DFT results

Q: What does PBEsol on HSE06 geometries give for a boron-for-aluminum substitution neighboring a beryllium-for-aluminum substitution in aluminium nitride (AlN) (charge 0, spin 1/2, about C1 symmetry, nucleus: Al with 4 N at 1.86 to 1.96 Å, 1.96 Å from the atom with the most spin) (remark: the isotropic part lacks core polarization)?
A: The ²⁷Al isotropic hyperfine coupling constant is -20.0 MHz and the ²⁷Al anisotropic hyperfine constant b (A∥ = a + 2b) is 0.84 MHz.

Task: estimate the DD-PBE0 on HSE06 geometries result for a gallium-for-aluminum substitution neighboring a magnesium-for-aluminum substitution in α-aluminum(III) oxide (R-3c, no. 167) (charge 0, spin 1/2, about C1 symmetry, nucleus: Al with 6 O at 1.83 to 2.01 Å, 1.84 Å from the atom with the most spin) (remark: the isotropic part lacks core polarization).
Answer: ²⁷Al isotropic hyperfine coupling constant -25.7 MHz and ²⁷Al anisotropic hyperfine constant b (A∥ = a + 2b) 1.16 MHz